DFT results

PdPtSbBi [P3m1], (11-20) surface, 6.3 Å film by BLYP -> electron work function 4.10 eV
Co4WNb [F-43m, cubic], neutral W-on-Nb antisite, 24-atom cell by DFT (PBEsol) -> mean outward relaxation of the nearest neighbours around the defect -0.025 Å, maximum host-atom displacement Δr_max 0.080 Å